Computed values

When the vacancy-copper pair (V_Zn–Cu_Zn) in B4 ZnO (charge 0, spin 3/2, about C1 symmetry, nucleus: Zn with 4 O at 1.94 to 2.01 Å, 3.18 Å from the atom with the most spin) is calculated with HSE06 (remark: sensitive to the k-mesh; the isotropic part lacks core polarization), the ⁶⁷Zn isotropic hyperfine interaction A_iso is -6.25 MHz and the ⁶⁷Zn anisotropic hyperfine constant b (A∥ = a + 2b) is 0.81 MHz.

When a platinum substitutional on gallium in ZnGaInO4 [P2/m] (Ga and Zn ordered in rows, charge 0, spin 1/2, about Cs symmetry, nucleus: Zn with 4 O at 1.98 to 2.01 Å, 3.11 Å from the atom with the most spin, mean of 2 alike) is calculated with DD-PBE0 on HSE06 geometries (remark: the isotropic part lacks core polarization), the ⁶⁷Zn isotropic hyperfine interaction A_iso is -5.88 MHz and the ⁶⁷Zn anisotropic hyperfine constant b (A∥ = a + 2b) is -0.80 MHz.